DFT results

Calculations on interstitial O near the interface of SiO2 on the polar faces of 4H-SiC (0.6 Å into the amorphous SiO2 from interface 2, the C face, (000-1), of 4H-SiC against SiO2, bonded to 2 Si at charge 0, bonded to 2 Si at charge -2) with HISS (remark: one site in one model; shallow levels aren't counted; includes a wider rearrangement of the stack; its rebonding leaves an atom further out short of a bond; the defect moves or rebonds away from this site) yield a lowest-formation-energy charge state with the Fermi level at the valence band edge of 4H-SiC of 0.00 e and a q(EF = EC), 4H-SiC of -2 e.
Calculations on H_i near the Al2O3/4H-SiC(0001) interface (0.4 Å into a-Al2O3 from interface 2 (C-face 4H-SiC(000-1)/Al2O3), coordinated by 1 C in charge state +1, by 1 C in charge state -1) with HSE06 (remark: one site in one model; shallow levels aren't counted; includes a wider rearrangement of the stack) yield a lowest-formation-energy charge state with the Fermi level at the valence band edge of 4H-SiC of 1 e and a q(EF = EC), 4H-SiC of -1 e.